DFT results

Q: What does LAK on r²SCAN geometries give for a Ga atom (bonded to 4 O; 3.63 Å from the defect) at interstitial H (charge -1; as H on metal; nearest metals In at 1.7 Å, Ga at 1.9 Å, Ga at 2.9 Å, In at 3.4 Å and In at 3.5 Å) in amorphous InGaZnO4 (remark: such values missed their lab check; a learned potential made the glass; usually not the lowest form at this charge)?
A: The ⁷¹Ga QCC (C_Q) is 16.1 MHz.